When the (001) SnS$_{2}$ surface [Fd-3m] (7.9 Å film) is calculated with DFT (r2SCAN), the E$_{surf}$ is 0.39 J m-2.
We ran SevenNet-l3i5+D3(BJ) (machine-learned potential) on the (001) Ba$_{2}$HfO$_{4}$ surface [I4/mmm] (6.8 Å film) and found that its E$_{surf}$ is 0.72 J m-2.
When the (010) HfWO$_{4}$ surface [Cmmm] (3.5 Å film) is calculated with MACE-MPA-0 (machine-learned potential), the E$_{surf}$ is 1.38 J m-2.
When the (100) W$_{2}$CoPtP$_{2}$ surface [Pmn2$_{1}$] (5.9 Å film) is calculated with DFT (PBE), the E$_{surf}$ is 1.76 J m-2.
When the (11-20) ZrSiC$_{2}$ surface [P6$_{3}$mc] (6.6 Å film) is calculated with optB88-vdW (remark: doubtful: it includes the strain energy of another functional's geometry), the E$_{surf}$ is 1.50 J m-2.
We ran PET-OMat-S+D3(BJ) (machine-learned potential) on the (010) surface of Si2N2O [Cmc21] (8.3 Å film) and found that its E$_{surf}$ is 2.33 J m-2.
We ran MACE-MPA-0 (machine-learned potential) on the (010) Mn$_{3}$Pd$_{2}$Au surface [Cmmm] (6.0 Å film) and found that its E$_{surf}$ is 1.37 J m-2.
When the (100) YAl$_{2}$N$_{3}$ surface [P2$_{1}$/m] (5.6 Å film) is calculated with DFT (PBEsol), the E$_{surf}$ is 3.00 J m-2.
When the (100) W$_{4}$Mo surface [C2/m] (6.4 Å film) is calculated with EAM (force field), the E$_{surf}$ is 3.10 J m-2.
We ran PBE+D3(BJ) on the (100) GaAl$_{4}$P$_{5}$ surface [Imm2] (7.8 Å film) (remark: doubtful: it includes the strain energy of another functional's geometry) and found that its E$_{surf}$ is 1.16 J m-2.
We ran r2SCAN+D4 on the (010) facet of hessite (Ag$_{2}$Te) (8.8 Å film) (remark: doubtful: it includes the strain energy of another functional's geometry) and found that its E$_{surf}$ is 0.44 J m-2.
We ran DFT (PBEsol) on the (11-20) TiNbC$_{2}$ surface [R-3m] (4.6 Å film) and found that its E$_{surf}$ is 3.81 J m-2.